First-principles data

DFT (PBEsol) run on Mg-Pd-Al compound Mg₂PdAl [P4/mmm] finished: atomic volume = 16.7 Å³ per atom